Relaxed structures from a DFT study of the reaction O-H* + SiH(NMe2)3 → O-SiH(NMe2)2* + HNMe2 (first ligand exchange) on hydroxylated wurtzite ZnO(10-10), with 3.0 terminal OH, 3.0 bridging OH and 3.0 H2O per nm²

They can include metastable forms and reference structures, such as a clean host or a free molecule. Learned potentials proposed many of the starting structures, and made any amorphous part.

A slab (C4H44N2O80SiZn64), relaxed in r2SCAN+rVV10 with the first 88 atoms held:
195
Lattice="12.9027 0 0 0 10.3924 0 0 0 32.5" pbc="T T F"
H 1.854 4.167 6.003
H 8.318 4.17 6.008
H 1.847 9.373 6
H 8.319 9.37 6.008
H 6.069 4.037 6.57
H 12.515 4.037 6.569
H 6.075 9.238 6.571
H 12.517 9.236 6.568
O 1.286 4.003 6.761
O 5.088 4.026 6.765
O 7.744 4.007 6.762
O 11.533 4.026 6.764
O 1.282 9.206 6.76
O 5.092 9.226 6.764
O 7.747 9.205 6.763
O 11.533 9.224 6.76
H 4.942 3.122 7.176
H 11.389 3.121 7.174
H 4.946 8.321 7.171
H 11.388 8.32 7.169
H 1.544 2.453 7.562
H 7.999 2.456 7.565
H 1.546 7.647 7.561
H 8.002 7.651 7.565
O 4.84 1.925 8.349
O 11.291 1.925 8.347
Zn 1.596 5.087 8.326
Zn 8.048 5.091 8.327
O 4.841 7.121 8.347
O 11.292 7.121 8.347
Zn 1.595 10.286 8.326
Zn 8.048 10.287 8.33
Zn 4.858 0.016 8.388
Zn 11.307 0.016 8.384
O 1.598 1.899 8.387
O 8.049 1.902 8.389
Zn 4.857 5.212 8.388
Zn 11.308 5.212 8.388
O 1.599 7.095 8.386
O 8.051 7.097 8.39
Zn 3.285 2.573 9.286
Zn 6.37 2.577 9.334
Zn 9.738 2.574 9.289
Zn 12.822 2.575 9.333
O 3.223 4.545 9.29
O 9.675 4.546 9.292
Zn 3.287 7.769 9.285
Zn 6.372 7.772 9.333
Zn 9.739 7.77 9.288
Zn 12.823 7.772 9.332
O 3.223 9.742 9.289
O 9.676 9.742 9.292
O 0.008 4.541 9.365
O 6.46 4.542 9.366
O 0.007 9.737 9.365
O 6.46 9.737 9.367
O 3.217 1.942 11.145
O 9.669 1.943 11.146
O 3.217 7.139 11.144
O 9.669 7.139 11.147
O 0 1.941 11.18
O 6.451 1.942 11.181
Zn 0.002 5.164 11.217
Zn 3.221 5.161 11.169
Zn 6.453 5.164 11.218
Zn 9.673 5.161 11.171
O 0 7.138 11.18
O 6.451 7.138 11.181
Zn 0.001 10.359 11.217
Zn 3.221 10.357 11.169
Zn 6.452 10.36 11.218
Zn 9.673 10.357 11.171
Zn 1.617 2.58 12.08
Zn 4.825 2.575 12.082
Zn 8.068 2.58 12.08
Zn 11.278 2.576 12.082
O 1.624 4.546 12.136
O 4.824 4.545 12.131
O 8.075 4.546 12.136
O 11.277 4.545 12.132
Zn 1.617 7.776 12.079
Zn 4.826 7.771 12.081
Zn 8.068 7.777 12.08
Zn 11.279 7.772 12.082
O 1.623 9.742 12.136
O 4.824 9.74 12.131
O 8.075 9.743 12.136
O 11.276 9.74 12.132
O 1.603 1.962 13.953
O 4.839 1.959 13.956
O 8.051 1.961 13.952
O 11.29 1.957 13.954
Zn 1.611 5.189 13.991
Zn 4.837 5.187 13.982
Zn 8.063 5.192 13.987
Zn 11.287 5.183 13.981
O 1.61 7.16 13.959
O 4.834 7.159 13.96
O 8.05 7.16 13.951
O 11.291 7.155 13.952
Zn 1.615 10.385 13.991
Zn 4.833 10.379 13.985
Zn 8.059 10.385 13.991
Zn 11.291 10.379 13.984
Zn 3.218 2.592 14.878
Zn 6.45 2.574 14.91
Zn 9.669 2.582 14.879
Zn 12.898 2.577 14.908
O 3.225 4.566 14.916
O 6.453 4.552 14.912
O 9.671 4.555 14.905
O 12.9 4.552 14.91
Zn 3.22 7.773 14.907
Zn 6.446 7.786 14.903
Zn 9.67 7.778 14.877
Zn 12.9 7.777 14.902
O 3.222 9.747 14.92
O 0.004 9.755 14.923
O 6.448 9.763 14.932
O 9.672 9.751 14.905
O 3.22 1.952 16.723
O 9.663 1.953 16.725
O 9.665 7.154 16.723
O 12.89 1.946 16.781
O 6.449 1.963 16.791
Zn 3.297 5.206 16.769
Zn 6.398 5.199 16.757
Zn 9.756 5.19 16.753
Zn 12.812 5.192 16.765
O 3.225 7.174 16.779
O 6.443 7.17 16.77
O 12.886 7.164 16.771
Zn 3.305 10.38 16.766
Zn 6.378 10.382 16.794
Zn 9.753 10.381 16.753
Zn 12.829 10.368 16.783
O 1.606 4.499 17.63
Zn 1.612 2.511 17.726
Zn 4.822 2.647 17.679
Zn 11.269 2.63 17.698
O 8.067 4.513 17.68
O 11.283 4.537 17.737
O 4.849 4.557 17.725
Zn 8.067 7.696 17.746
Zn 4.834 7.838 17.74
Zn 11.269 7.819 17.711
O 1.617 9.697 17.711
O 8.068 9.706 17.693
O 11.284 9.731 17.742
Zn 8.076 2.511 17.758
Zn 1.598 7.686 17.776
O 4.834 9.75 17.773
H 1.576 5.076 18.451
H 8.117 5.085 18.497
H 1.653 10.253 18.528
H 8.12 10.257 18.518
H 11.186 0.536 18.908
H 4.733 0.587 18.934
H 4.976 5.707 18.85
H 11.182 5.762 18.968
O 8.383 1.431 19.326
O 11.045 1.44 19.322
O 1.933 1.489 19.325
O 4.586 1.495 19.334
O 1.56 6.481 19.264
O 5.03 6.601 19.324
O 8.35 6.603 19.308
O 10.999 6.666 19.346
H 3.599 1.519 19.51
H 10.063 1.455 19.517
H 10.014 6.657 19.524
H 3.062 4.408 19.916
H 7.682 6.716 19.991
H 7.812 1.598 20.08
H 1.352 1.665 20.07
H 4.354 6.535 20.069
H 2.989 9.867 20.279
H 0.449 9.836 20.632
Si 1.735 6.754 20.84
C 3.361 4.567 20.953
H 3.933 8.547 20.981
H 4.399 4.232 21.051
C 3.061 9.186 21.134
N 3.253 5.987 21.305
N 1.861 8.392 21.307
C 0.661 9.187 21.495
H 2.74 3.932 21.599
H 0.597 6.172 21.598
H 12.699 8.538 21.639
H 3.251 9.803 22.023
H 0.756 9.831 22.379
H 4.795 5.943 22.736
C 3.734 6.206 22.668
H 3.615 7.251 22.949
H 3.189 5.593 23.398

A slab (C4H44N2O80SiZn64), relaxed in r2SCAN+rVV10 with the first 88 atoms held:
195
Lattice="12.9027 0 0 0 10.3924 0 0 0 32.5" pbc="T T F"
H 1.854 4.167 6.003
H 8.318 4.17 6.008
H 1.847 9.373 6
H 8.319 9.37 6.008
H 6.069 4.037 6.57
H 12.515 4.037 6.569
H 6.075 9.238 6.571
H 12.517 9.236 6.568
O 1.286 4.003 6.761
O 5.088 4.026 6.765
O 7.744 4.007 6.762
O 11.533 4.026 6.764
O 1.282 9.206 6.76
O 5.092 9.226 6.764
O 7.747 9.205 6.763
O 11.533 9.224 6.76
H 4.942 3.122 7.176
H 11.389 3.121 7.174
H 4.946 8.321 7.171
H 11.388 8.32 7.169
H 1.544 2.453 7.562
H 7.999 2.456 7.565
H 1.546 7.647 7.561
H 8.002 7.651 7.565
O 4.84 1.925 8.349
O 11.291 1.925 8.347
Zn 1.596 5.087 8.326
Zn 8.048 5.091 8.327
O 4.841 7.121 8.347
O 11.292 7.121 8.347
Zn 1.595 10.286 8.326
Zn 8.048 10.287 8.33
Zn 4.858 0.016 8.388
Zn 11.307 0.016 8.384
O 1.598 1.899 8.387
O 8.049 1.902 8.389
Zn 4.857 5.212 8.388
Zn 11.308 5.212 8.388
O 1.599 7.095 8.386
O 8.051 7.097 8.39
Zn 3.285 2.573 9.286
Zn 6.37 2.577 9.334
Zn 9.738 2.574 9.289
Zn 12.822 2.575 9.333
O 3.223 4.545 9.29
O 9.675 4.546 9.292
Zn 3.287 7.769 9.285
Zn 6.372 7.772 9.333
Zn 9.739 7.77 9.288
Zn 12.823 7.772 9.332
O 3.223 9.742 9.289
O 9.676 9.742 9.292
O 0.008 4.541 9.365
O 6.46 4.542 9.366
O 0.007 9.737 9.365
O 6.46 9.737 9.367
O 3.217 1.942 11.145
O 9.669 1.943 11.146
O 3.217 7.139 11.144
O 9.669 7.139 11.147
O 0 1.941 11.18
O 6.451 1.942 11.181
Zn 0.002 5.164 11.217
Zn 3.221 5.161 11.169
Zn 6.453 5.164 11.218
Zn 9.673 5.161 11.171
O 0 7.138 11.18
O 6.451 7.138 11.181
Zn 0.001 10.359 11.217
Zn 3.221 10.357 11.169
Zn 6.452 10.36 11.218
Zn 9.673 10.357 11.171
Zn 1.617 2.58 12.08
Zn 4.825 2.575 12.082
Zn 8.068 2.58 12.08
Zn 11.278 2.576 12.082
O 1.624 4.546 12.136
O 4.824 4.545 12.131
O 8.075 4.546 12.136
O 11.277 4.545 12.132
Zn 1.617 7.776 12.079
Zn 4.826 7.771 12.081
Zn 8.068 7.777 12.08
Zn 11.279 7.772 12.082
O 1.623 9.742 12.136
O 4.824 9.74 12.131
O 8.075 9.743 12.136
O 11.276 9.74 12.132
O 8.056 7.154 13.943
O 1.601 1.965 13.956
O 4.832 1.962 13.958
O 8.05 1.962 13.951
O 11.3 1.959 13.958
Zn 1.609 5.19 13.993
Zn 4.829 5.182 13.986
Zn 8.059 5.187 13.988
Zn 11.299 5.18 13.985
O 1.604 7.161 13.959
O 4.83 7.155 13.954
O 11.301 7.153 13.954
Zn 1.611 10.386 13.991
Zn 4.831 10.382 13.982
Zn 8.061 10.388 13.986
Zn 11.296 10.379 13.984
Zn 0.001 2.579 14.924
Zn 3.214 2.594 14.885
Zn 6.446 2.574 14.908
Zn 9.671 2.58 14.873
O 6.447 4.549 14.912
O 0.006 4.557 14.937
O 3.216 4.568 14.932
O 9.675 4.551 14.894
Zn -0.001 7.777 14.918
Zn 3.217 7.774 14.898
Zn 6.45 7.783 14.88
Zn 9.673 7.776 14.867
O 3.22 9.749 14.914
O 9.673 9.748 14.895
O 0.005 9.756 14.931
O 6.449 9.76 14.917
O 9.66 1.949 16.719
O 3.21 1.968 16.735
Zn 9.748 5.181 16.74
O 9.662 7.146 16.711
O 6.456 7.156 16.736
Zn 9.746 10.377 16.741
Zn 3.302 0.002 16.754
O 0 1.959 16.804
O 6.444 1.961 16.786
Zn 3.292 5.201 16.788
Zn 6.383 5.187 16.763
Zn 12.828 5.194 16.796
O 3.223 7.166 16.764
O 12.898 7.164 16.795
Zn 6.383 10.382 16.777
Zn 12.83 10.377 16.793
Zn 4.822 2.637 17.697
Zn 11.262 2.623 17.698
O 1.61 4.525 17.725
O 4.84 4.545 17.741
O 8.064 4.506 17.673
O 11.277 4.53 17.728
Zn 8.062 7.688 17.731
Zn 4.85 7.831 17.688
Zn 11.255 7.808 17.705
O 1.624 9.724 17.7
O 4.836 9.742 17.741
O 8.065 9.698 17.681
O 11.274 9.723 17.726
Zn 1.62 2.509 17.774
Zn 8.071 2.505 17.752
Zn 1.619 7.714 17.774
H 8.11 5.082 18.487
H 8.113 10.248 18.507
H 1.665 10.265 18.531
H 1.62 5.061 18.555
H 4.749 0.55 18.906
H 11.163 0.528 18.901
H 4.934 5.718 18.887
H 11.135 5.716 18.92
O 1.96 1.447 19.349
O 4.606 1.45 19.328
O 8.367 1.418 19.318
O 11.019 1.431 19.316
O 5.071 6.633 19.284
O 8.319 6.596 19.297
O 10.967 6.62 19.319
O 1.669 6.698 19.381
H 10.036 1.446 19.507
H 3.622 1.467 19.517
H 9.988 6.624 19.512
H 12.711 8.578 19.662
H 7.62 6.693 19.95
H 4.391 6.789 20.018
H 1.406 1.628 20.114
H 7.791 1.587 20.068
H 3.45 9.259 20.316
H 12.875 10.083 20.574
C 12.753 8.996 20.666
Si 1.863 7.041 20.934
H 5.064 8.814 20.891
C 3.996 8.791 21.137
H 11.78 8.807 21.142
N 3.544 7.413 21.328
N 0.948 8.412 21.399
H 1.603 5.824 21.753
H 3.842 9.403 22.035
H 5.294 6.69 22.252
C 4.219 6.771 22.449
H 3.823 5.767 22.6
C 1.077 8.944 22.738
H 1.284 10.024 22.722
H 1.896 8.456 23.272
H 0.161 8.793 23.327
H 4.095 7.337 23.383

A slab (C4H44N2O80SiZn64), relaxed in r2SCAN+rVV10 with the first 88 atoms held:
195
Lattice="12.9027 0 0 0 10.3924 0 0 0 32.5" pbc="T T F"
H 1.854 4.167 6.003
H 8.318 4.17 6.008
H 1.847 9.373 6
H 8.319 9.37 6.008
H 6.069 4.037 6.57
H 12.515 4.037 6.569
H 6.075 9.238 6.571
H 12.517 9.236 6.568
O 1.286 4.003 6.761
O 5.088 4.026 6.765
O 7.744 4.007 6.762
O 11.533 4.026 6.764
O 1.282 9.206 6.76
O 5.092 9.226 6.764
O 7.747 9.205 6.763
O 11.533 9.224 6.76
H 4.942 3.122 7.176
H 11.389 3.121 7.174
H 4.946 8.321 7.171
H 11.388 8.32 7.169
H 1.544 2.453 7.562
H 7.999 2.456 7.565
H 1.546 7.647 7.561
H 8.002 7.651 7.565
O 4.84 1.925 8.349
O 11.291 1.925 8.347
Zn 1.596 5.087 8.326
Zn 8.048 5.091 8.327
O 4.841 7.121 8.347
O 11.292 7.121 8.347
Zn 1.595 10.286 8.326
Zn 8.048 10.287 8.33
Zn 4.858 0.016 8.388
Zn 11.307 0.016 8.384
O 1.598 1.899 8.387
O 8.049 1.902 8.389
Zn 4.857 5.212 8.388
Zn 11.308 5.212 8.388
O 1.599 7.095 8.386
O 8.051 7.097 8.39
Zn 3.285 2.573 9.286
Zn 6.37 2.577 9.334
Zn 9.738 2.574 9.289
Zn 12.822 2.575 9.333
O 3.223 4.545 9.29
O 9.675 4.546 9.292
Zn 3.287 7.769 9.285
Zn 6.372 7.772 9.333
Zn 9.739 7.77 9.288
Zn 12.823 7.772 9.332
O 3.223 9.742 9.289
O 9.676 9.742 9.292
O 0.008 4.541 9.365
O 6.46 4.542 9.366
O 0.007 9.737 9.365
O 6.46 9.737 9.367
O 3.217 1.942 11.145
O 9.669 1.943 11.146
O 3.217 7.139 11.144
O 9.669 7.139 11.147
O 0 1.941 11.18
O 6.451 1.942 11.181
Zn 0.002 5.164 11.217
Zn 3.221 5.161 11.169
Zn 6.453 5.164 11.218
Zn 9.673 5.161 11.171
O 0 7.138 11.18
O 6.451 7.138 11.181
Zn 0.001 10.359 11.217
Zn 3.221 10.357 11.169
Zn 6.452 10.36 11.218
Zn 9.673 10.357 11.171
Zn 1.617 2.58 12.08
Zn 4.825 2.575 12.082
Zn 8.068 2.58 12.08
Zn 11.278 2.576 12.082
O 1.624 4.546 12.136
O 4.824 4.545 12.131
O 8.075 4.546 12.136
O 11.277 4.545 12.132
Zn 1.617 7.776 12.079
Zn 4.826 7.771 12.081
Zn 8.068 7.777 12.08
Zn 11.279 7.772 12.082
O 1.623 9.742 12.136
O 4.824 9.74 12.131
O 8.075 9.743 12.136
O 11.276 9.74 12.132
O 8.054 7.158 13.947
O 1.594 1.963 13.954
O 4.837 1.958 13.956
O 8.052 1.963 13.951
O 11.298 1.958 13.957
Zn 1.604 5.19 13.99
Zn 4.836 5.185 13.981
Zn 8.063 5.191 13.986
Zn 11.298 5.185 13.984
O 1.593 7.159 13.956
O 4.833 7.157 13.955
O 11.306 7.158 13.963
Zn 1.604 10.385 13.991
Zn 4.834 10.379 13.984
Zn 8.061 10.388 13.988
Zn 11.3 10.377 13.987
Zn 3.214 2.583 14.877
Zn 6.448 2.577 14.908
Zn 9.672 2.582 14.874
Zn 12.9 2.58 14.923
O 0.002 4.56 14.939
O 3.22 4.556 14.902
O 6.453 4.553 14.91
O 9.676 4.555 14.897
Zn 0.004 7.773 14.942
Zn 3.21 7.78 14.883
Zn 6.448 7.781 14.893
Zn 9.673 7.781 14.868
O 0.005 9.752 14.943
O 3.217 9.753 14.909
O 6.451 9.757 14.921
O 9.675 9.753 14.899
O 3.205 1.955 16.724
O 9.661 1.96 16.722
Zn 3.306 5.202 16.743
Zn 9.747 5.191 16.741
O 3.206 7.163 16.735
O 9.657 7.156 16.715
Zn 9.751 10.388 16.744
O 6.446 1.964 16.785
O 12.897 1.959 16.8
Zn 6.391 5.185 16.762
Zn 12.827 5.195 16.798
O 0.007 7.167 16.832
O 6.448 7.156 16.76
Zn 3.291 10.381 16.757
Zn 6.381 10.386 16.779
Zn 12.841 10.375 16.807
Zn 4.814 2.626 17.692
Zn 11.264 2.631 17.703
O 1.625 4.524 17.679
O 4.842 4.535 17.712
O 8.067 4.511 17.68
O 11.274 4.54 17.732
Zn 8.061 7.707 17.736
Zn 4.829 7.834 17.676
Zn 11.255 7.829 17.707
O 1.624 9.696 17.723
O 4.833 9.74 17.733
O 8.067 9.711 17.684
O 11.276 9.738 17.736
Zn 1.619 2.515 17.757
Zn 8.07 2.508 17.755
Zn 1.635 7.682 17.826
H 1.688 5.059 18.509
H 8.099 5.076 18.501
H 1.675 10.243 18.547
H 8.115 10.264 18.509
H 4.825 5.708 18.842
H 4.73 0.545 18.915
H 11.166 0.545 18.916
H 11.114 5.739 18.911
O 8.369 1.422 19.319
O 11.02 1.449 19.326
O 1.936 1.469 19.339
O 4.59 1.451 19.322
O 4.707 6.612 19.279
O 8.306 6.609 19.302
O 10.929 6.641 19.304
O 1.972 6.608 19.393
H 3.608 1.473 19.52
H 10.036 1.461 19.516
H 3.74 6.618 19.499
H 9.939 6.641 19.473
H 7.709 6.768 20.038
H 7.793 1.583 20.071
H 1.371 1.652 20.095
H 0.044 9.934 20.186
H 12.26 4.311 20.311
H 1.128 4.225 20.354
H 12.163 8.358 20.426
C 0.243 4.486 20.939
C 12.799 9.11 20.897
Si 1.591 6.907 20.958
N 1.152 8.521 21.312
N 0.325 5.849 21.414
H 2.302 10.296 21.376
H 2.855 6.692 21.719
H 0.191 3.78 21.78
H 12.248 9.523 21.755
H 11.215 6.09 21.987
C 2.023 9.444 22.01
H 2.94 8.941 22.318
C 12.226 6.157 22.411
H 12.369 7.168 22.791
H 1.535 9.842 22.91
H 12.281 5.462 23.26

A slab (C4H44N2O80SiZn64), relaxed in r2SCAN+rVV10 with the first 88 atoms held:
195
Lattice="12.9027 0 0 0 10.3924 0 0 0 32.5" pbc="T T F"
H 1.854 4.167 6.003
H 8.318 4.17 6.008
H 1.847 9.373 6
H 8.319 9.37 6.009
H 6.069 4.037 6.57
H 12.515 4.037 6.569
H 6.075 9.238 6.571
H 12.516 9.236 6.568
O 1.286 4.004 6.761
O 5.088 4.026 6.765
O 7.744 4.007 6.762
O 11.533 4.026 6.764
O 1.282 9.206 6.76
O 5.092 9.226 6.764
O 7.748 9.205 6.763
O 11.533 9.224 6.76
H 4.942 3.122 7.176
H 11.389 3.121 7.174
H 4.946 8.321 7.171
H 11.388 8.32 7.169
H 1.544 2.453 7.562
H 7.999 2.456 7.565
H 1.546 7.647 7.561
H 8.002 7.651 7.565
O 4.84 1.925 8.349
O 11.291 1.925 8.347
Zn 1.596 5.087 8.326
Zn 8.048 5.091 8.327
O 4.842 7.121 8.347
O 11.292 7.121 8.347
Zn 1.596 10.286 8.326
Zn 8.048 10.287 8.33
Zn 4.858 0.016 8.388
Zn 11.308 0.016 8.384
O 1.598 1.9 8.387
O 8.049 1.902 8.39
Zn 4.858 5.212 8.388
Zn 11.308 5.212 8.388
O 1.599 7.095 8.386
O 8.051 7.097 8.39
Zn 3.285 2.573 9.286
Zn 6.37 2.577 9.334
Zn 9.738 2.574 9.288
Zn 12.822 2.575 9.333
O 3.223 4.545 9.29
O 9.675 4.546 9.292
Zn 3.287 7.769 9.285
Zn 6.372 7.772 9.333
Zn 9.739 7.77 9.288
Zn 12.823 7.772 9.332
O 3.223 9.742 9.289
O 9.676 9.742 9.292
O 0.008 4.541 9.365
O 6.46 4.542 9.366
O 0.007 9.737 9.365
O 6.46 9.737 9.367
O 3.217 1.942 11.145
O 9.669 1.943 11.146
O 3.217 7.139 11.144
O 9.669 7.139 11.147
O 0 1.941 11.18
O 6.451 1.942 11.182
Zn 0.002 5.164 11.217
Zn 3.221 5.161 11.169
Zn 6.453 5.164 11.218
Zn 9.673 5.161 11.171
O 0 7.138 11.18
O 6.451 7.138 11.181
Zn 0.001 10.359 11.217
Zn 3.221 10.357 11.169
Zn 6.452 10.36 11.218
Zn 9.673 10.357 11.171
Zn 1.617 2.58 12.08
Zn 4.825 2.576 12.082
Zn 8.068 2.58 12.08
Zn 11.278 2.576 12.082
O 1.624 4.546 12.136
O 4.824 4.545 12.131
O 8.075 4.546 12.136
O 11.277 4.545 12.132
Zn 1.617 7.776 12.079
Zn 4.826 7.771 12.081
Zn 8.068 7.777 12.08
Zn 11.279 7.772 12.082
O 1.624 9.742 12.136
O 4.824 9.74 12.131
O 8.075 9.743 12.136
O 11.276 9.74 12.132
O 8.055 7.156 13.946
O 1.603 1.965 13.955
O 4.837 1.963 13.959
O 8.049 1.963 13.953
O 11.293 1.959 13.956
Zn 1.611 5.189 13.993
Zn 4.835 5.182 13.987
Zn 8.057 5.187 13.99
Zn 11.291 5.18 13.984
O 1.606 7.159 13.957
O 4.836 7.154 13.954
O 11.292 7.152 13.951
Zn 1.612 10.387 13.989
Zn 4.837 10.383 13.981
Zn 8.062 10.387 13.988
Zn 11.29 10.38 13.982
Zn 3.217 2.596 14.883
Zn 6.448 2.578 14.915
Zn 9.669 2.58 14.879
Zn 12.9 2.579 14.915
O 0.001 4.555 14.925
O 3.221 4.569 14.929
O 6.449 4.553 14.924
O 9.672 4.552 14.902
Zn 3.221 7.772 14.895
Zn 6.451 7.782 14.891
Zn 9.671 7.775 14.877
Zn 12.897 7.776 14.903
O 3.223 9.746 14.903
O 9.673 9.749 14.903
O 0.002 9.754 14.919
O 6.452 9.76 14.922
O 9.663 1.949 16.725
O 3.214 1.963 16.73
Zn 9.749 5.186 16.748
O 9.668 7.152 16.723
Zn 3.309 10.39 16.741
O 6.444 1.965 16.795
O 12.895 1.955 16.79
Zn 3.3 5.2 16.788
Zn 6.378 5.188 16.781
Zn 12.821 5.19 16.784
O 3.228 7.168 16.762
O 6.455 7.159 16.751
O 12.884 7.161 16.773
Zn 6.387 10.385 16.781
Zn 9.753 10.376 16.75
Zn 12.825 10.375 16.777
Zn 4.818 2.643 17.702
Zn 11.266 2.626 17.7
O 1.607 4.506 17.687
O 8.066 4.508 17.682
O 11.279 4.533 17.736
Zn 1.605 7.71 17.739
Zn 8.066 7.691 17.74
Zn 4.848 7.831 17.704
Zn 11.269 7.812 17.721
O 1.622 9.72 17.677
O 4.837 9.745 17.738
O 8.068 9.703 17.688
O 11.284 9.726 17.739
Zn 1.616 2.503 17.754
Zn 8.075 2.505 17.759
O 4.837 4.551 17.759
H 1.604 5.065 18.507
H 8.113 5.08 18.498
H 1.663 10.298 18.489
H 8.119 10.253 18.514
H 4.731 0.543 18.893
H 11.188 0.527 18.904
H 11.15 5.728 18.938
H 4.908 5.768 18.968
O 1.913 1.406 19.319
O 4.584 1.44 19.324
O 8.384 1.421 19.325
O 11.046 1.43 19.323
O 1.606 6.625 19.302
O 8.331 6.602 19.308
O 10.974 6.63 19.336
O 5.03 6.685 19.342
H 10.064 1.444 19.517
H 3.603 1.451 19.514
H 9.99 6.631 19.514
H 3.093 9.06 19.857
H 7.646 6.709 19.974
H 1.322 1.558 20.062
H 7.813 1.589 20.078
H 4.331 6.853 20.076
H 0.589 9.219 20.166
H 11.845 8.745 20.59
Si 1.712 6.77 20.893
C 3.458 8.878 20.871
H 4.512 9.173 20.895
C 12.854 8.901 20.994
N 3.318 7.461 21.219
H 1.732 5.46 21.592
N 0.466 7.696 21.614
H 2.903 9.531 21.558
H 12.804 9.732 21.712
H 11.487 6.981 22.249
C 3.845 7.22 22.562
C 12.492 7.184 22.646
H 4.906 7.485 22.597
H 3.747 6.165 22.819
H 12.888 6.255 23.058
H 3.321 7.814 23.324
H 12.39 7.902 23.47

A slab (C4H44N2O80SiZn64), relaxed in r2SCAN+rVV10 with the first 88 atoms held:
195
Lattice="12.9027 0 0 0 10.3924 0 0 0 32.5" pbc="T T F"
H 1.854 4.167 6.003
H 8.318 4.17 6.008
H 1.847 9.373 6
H 8.319 9.37 6.008
H 6.069 4.037 6.57
H 12.515 4.037 6.569
H 6.075 9.238 6.571
H 12.517 9.236 6.568
O 1.286 4.003 6.761
O 5.088 4.026 6.765
O 7.744 4.007 6.762
O 11.533 4.026 6.764
O 1.282 9.206 6.76
O 5.092 9.226 6.764
O 7.747 9.205 6.763
O 11.533 9.224 6.76
H 4.942 3.122 7.176
H 11.389 3.121 7.174
H 4.946 8.321 7.171
H 11.388 8.32 7.169
H 1.544 2.453 7.562
H 7.999 2.456 7.565
H 1.546 7.647 7.561
H 8.002 7.651 7.565
O 4.84 1.925 8.349
O 11.291 1.925 8.347
Zn 1.596 5.087 8.326
Zn 8.048 5.091 8.327
O 4.841 7.121 8.347
O 11.292 7.121 8.347
Zn 1.595 10.286 8.326
Zn 8.048 10.287 8.33
Zn 4.858 0.016 8.388
Zn 11.307 0.016 8.384
O 1.598 1.899 8.387
O 8.049 1.902 8.389
Zn 4.857 5.212 8.388
Zn 11.308 5.212 8.388
O 1.599 7.095 8.386
O 8.051 7.097 8.39
Zn 3.285 2.573 9.286
Zn 6.37 2.577 9.334
Zn 9.738 2.574 9.289
Zn 12.822 2.575 9.333
O 3.223 4.545 9.29
O 9.675 4.546 9.292
Zn 3.287 7.769 9.285
Zn 6.372 7.772 9.333
Zn 9.739 7.77 9.288
Zn 12.823 7.772 9.332
O 3.223 9.742 9.289
O 9.676 9.742 9.292
O 0.008 4.541 9.365
O 6.46 4.542 9.366
O 0.007 9.737 9.365
O 6.46 9.737 9.367
O 3.217 1.942 11.145
O 9.669 1.943 11.146
O 3.217 7.139 11.144
O 9.669 7.139 11.147
O 0 1.941 11.18
O 6.451 1.942 11.181
Zn 0.002 5.164 11.217
Zn 3.221 5.161 11.169
Zn 6.453 5.164 11.218
Zn 9.673 5.161 11.171
O 0 7.138 11.18
O 6.451 7.138 11.181
Zn 0.001 10.359 11.217
Zn 3.221 10.357 11.169
Zn 6.452 10.36 11.218
Zn 9.673 10.357 11.171
Zn 1.617 2.58 12.08
Zn 4.825 2.575 12.082
Zn 8.068 2.58 12.08
Zn 11.278 2.576 12.082
O 1.624 4.546 12.136
O 4.824 4.545 12.131
O 8.075 4.546 12.136
O 11.277 4.545 12.132
Zn 1.617 7.776 12.079
Zn 4.826 7.771 12.081
Zn 8.068 7.777 12.08
Zn 11.279 7.772 12.082
O 1.623 9.742 12.136
O 4.824 9.74 12.131
O 8.075 9.743 12.136
O 11.276 9.74 12.132
O 8.041 7.16 13.949
O 11.274 7.153 13.943
O 1.61 1.96 13.954
O 4.838 1.959 13.957
O 8.046 1.964 13.955
O 11.293 1.957 13.953
Zn 1.619 5.173 14.005
Zn 4.837 5.184 13.99
Zn 8.054 5.191 13.983
Zn 11.291 5.18 13.982
O 1.622 7.151 13.955
O 4.847 7.16 13.968
Zn 1.623 10.383 13.994
Zn 4.831 10.379 13.986
Zn 8.054 10.39 13.988
Zn 11.294 10.383 13.981
Zn 0.004 2.587 14.909
Zn 3.218 2.612 14.888
Zn 6.442 2.576 14.916
Zn 9.671 2.579 14.87
O 9.665 4.55 14.889
O 3.24 4.582 14.932
O 6.456 4.554 14.926
O 12.891 4.556 14.903
Zn 3.229 7.747 14.913
Zn 6.452 7.789 14.918
Zn 9.658 7.791 14.854
Zn 12.896 7.766 14.856
O 0.003 9.743 14.912
O 3.227 9.723 14.914
O 6.45 9.766 14.939
O 9.671 9.761 14.906
Zn 3.319 0.011 16.746
Zn 9.75 0.012 16.748
O 3.236 1.957 16.721
O 9.666 1.975 16.73
Zn 9.753 5.189 16.718
O 12.87 7.132 16.72
O 9.653 7.153 16.7
Zn 6.383 0.003 16.798
Zn 12.826 0.013 16.761
O 6.447 1.976 16.805
O 12.879 1.961 16.777
Zn 0.028 5.122 16.812
Zn 6.385 5.198 16.767
O 3.217 7.155 16.811
O 6.47 7.171 16.796
Zn 3.2 5.136 16.856
Zn 1.57 7.743 17.593
Zn 11.259 7.842 17.591
O 1.619 9.738 17.647
Zn 1.623 2.601 17.737
Zn 4.808 2.652 17.699
Zn 11.282 2.651 17.692
O 1.603 4.505 17.683
O 8.076 4.532 17.69
O 11.276 4.569 17.73
Zn 4.845 7.843 17.715
O 8.075 9.715 17.7
O 11.284 9.741 17.731
Zn 8.076 2.523 17.757
O 4.854 4.567 17.756
Zn 8.091 7.7 17.773
O 4.839 9.748 17.762
H 8.165 5.079 18.511
H 1.654 10.3 18.472
H 8.128 10.265 18.523
H 11.265 5.656 18.738
H 4.892 5.674 18.815
H 4.711 0.574 18.936
H 11.19 0.554 18.904
O 11.23 6.581 19.24
O 1.891 1.417 19.278
O 4.541 1.474 19.342
O 8.392 1.456 19.336
O 11.047 1.454 19.326
O 4.929 6.584 19.303
O 8.545 6.666 19.341
H 3.548 1.474 19.49
H 10.063 1.471 19.512
H 10.277 6.65 19.53
H 0.032 6.98 19.547
O 0.974 7.272 19.498
H 1.947 4.905 19.909
H 4.16 6.597 19.921
H 1.3 1.6 20.013
H 7.812 1.623 20.083
H 7.95 6.79 20.085
H 3.475 4.393 20.625
H 2.519 8.855 20.682
C 2.542 4.931 20.826
Si 1.754 7.613 20.93
N 2.846 6.313 21.206
H 2.014 4.394 21.626
H 0.333 9.869 21.57
H 11.754 8.911 21.709
H 4.674 5.905 22.161
N 0.653 7.888 22.191
C 12.741 9.093 22.158
C 3.724 6.408 22.369
H 12.003 6.508 22.634
H 3.937 7.454 22.601
H 0.746 5.948 22.978
C 0.09 6.819 22.996
H 12.588 9.48 23.172
H 3.278 5.944 23.258
H 12.886 7.142 24.038
